Computed values

Calculations on the etch step (*O)3SiF + CF3(g) → (*O)2SiF• + *OCF3 (CF3• breaking the Si-O back bond, from the O side) on α-cristobalite SiO2(101) with an F coverage of 4.9 nm⁻² (1.63 nm² cell) with r2SCAN+rVV10 yield a Bader charge of the reacting O atom in the activated complex of -1.50 e, a Bader charge of the reacting Si atom in the activated complex of 3.38 e and a Bader charge of the reacting C atom in the activated complex of 1.85 e.